conversion of Al(CH<sub>3</sub>CH(CH<sub>2</sub>)CH<sub>3</sub>)2* and TiF<sub>4</sub>* to Al(CH<sub>3</sub>CH(CH<sub>2</sub>)CH<sub>3</sub>)2F* and TiF<sub>3</sub>* on aluminum-terminated γ-TiAl(110) by rev-vdW-DF2 (remark: this method missed its lab check; no saddle was found on the path) => E<sub>a</sub> along the proposed path (from separately adsorbed reactants) 0.50 eV
reaction HfCl* + H* → Hf* + HCl* on Si-terminated HfSi(210) (axes b < c < a) by RPBE//rev-vdW-DF2 (remark: freeing the products takes more than this barrier; no saddle, and the path may rise further; a reactant or product has no intact minimum) => E<sub>a</sub> along the proposed path (from separately adsorbed reactants) 2.45 eV
the reaction WO2Cl2* + H* → WO2Cl* + HCl* on W(110) by r2SCAN+rVV10//rev-vdW-DF2 (remark: the same calculation in rev-vdW-DF2 missed its lab check; a pose with a barely broken bond is lower; probably too high; no saddle, and the path may rise further) => E<sub>a</sub> along the proposed path (from separately adsorbed reactants) 2.33 eV
the reaction AlF* + H* → Al* + HF* on Al/Ir-terminated IrAl(110) by RPBE//rev-vdW-DF2 (remark: no saddle was found on the path; the top lies below the separated reactants or products) => E<sub>a</sub> along the proposed path (from separately adsorbed reactants) 2.50 eV
reaction MoI<sub>2</sub>* + H* → MoI* + HI* on the Mo(321) surface by RPBE//rev-vdW-DF2 (remark: no saddle, and the path may rise further; the top lies below the separated reactants or products) => E<sub>a</sub> along the proposed path (from separately adsorbed reactants) 2.07 eV
elementary step AlH(CH<sub>3</sub>)<sub>2</sub>* + CuCl* → AlH(CH<sub>3</sub>)<sub>2</sub>Cl* + Cu* on Al-terminated θ-CuAl<sub>2</sub>(001) by rev-vdW-DF2 (remark: this method missed its lab check; no saddle, as the path falls straight to the products) => E<sub>a</sub> along the proposed path (from separately adsorbed reactants) 0.33 eV
conversion of TiCl<sub>2</sub>* and H* to TiCl* and HCl* on the Si-terminated (210) facet of TiSi (unit cell with b < c < a) by rev-vdW-DF2 (remark: this method missed its lab check; a stray imaginary mode, so a lower structure may lie near; no saddle was found on the path) => E<sub>a</sub> along the proposed path (from separately adsorbed reactants) 2.61 eV
the reaction RhF6* + AlI3* → RhF5* + AlFI3* on Al/Rh-terminated RhAl(110) by RPBE//rev-vdW-DF2 (remark: no saddle, as the path falls straight to the products; further bonds break past the saddle; the top lies below the separated reactants or products) => E<sub>a</sub> along the proposed path (from separately adsorbed reactants) -1.48 eV
the reaction PtF6* + SiH3* → PtF5* + SiH3F* on Si-terminated PtSi(011) (axes b < a < c) by r2SCAN+rVV10//rev-vdW-DF2 (remark: the same calculation in rev-vdW-DF2 missed its lab check; no saddle, as the path falls straight to the products; further bonds break past the saddle) => E<sub>a</sub> along the proposed path (from separately adsorbed reactants) 0.44 eV
H<sub>2</sub>O_ads + O_ads → 2 OH_ads over CoSi<sub>2</sub>(111) with Si termination by rev-vdW-DF2 (remark: this method missed its lab check; no saddle, as the path falls straight to the products; the top lies below the separated reactants or products) => E<sub>a</sub> along the proposed path (from separately adsorbed reactants) -0.20 eV
surface reaction AlH(CH<sub>3</sub>)<sub>2</sub>Cl* + RuCl(CO)<sub>3</sub>* ⟶ Al(CH<sub>3</sub>)<sub>2</sub>Cl* + RuHCl(CO)<sub>3</sub>* on the Al-terminated RuAl(100) slab by r2SCAN+rVV10//rev-vdW-DF2 (remark: the same calculation in rev-vdW-DF2 missed its lab check; no saddle, as the path falls straight to the products) => E<sub>a</sub> along the proposed path (from separately adsorbed reactants) 1.27 eV
the reaction Ta(NH)I2* + H* → Ta(NH)I* + HI* on N-terminated ε-TaN(10-11) by rev-vdW-DF2 (remark: this method missed its lab check; no saddle, and the path may rise further) => E<sub>a</sub> along the proposed path (from separately adsorbed reactants) 2.73 eV